crystal & case & method & remark & result \\
\hline
initially bare InP(110), after adsorbing 2.7 Br per nm² & 1.47 nm² cell & RPBE//r2SCAN+rVV10 & a rebuilt layer, which a real surface needn't reach; r2SCAN+rVV10 missed its lab check on level shifts & shift of the vacuum level from the unmodified surface, relative to the potential deep in the slab 0.88 eV \\
fifth intermediate in the aqueous cleavage of the Si-N bond of Si(NHSiH3)(NH2)2-NHSiH3 (a cluster model of silicon nitride) by H2F3⁻ & 3 further explicit waters, etchant at 1 mol/L, associative path; at this point: adduct & ωB97M-V/SMD//B3LYP-D4 & - & Wiberg index of the scissile Si–N bond to the leaving group 0.42; net atomic charge of the silicon centre from intrinsic atomic orbitals 1.78 e; charge of the departing N atom in the intrinsic atomic orbital basis -0.94 e \\